Simulation summary

- NaBiCl4 (P2/c): r²SCAN net moment 0.00 μB/atom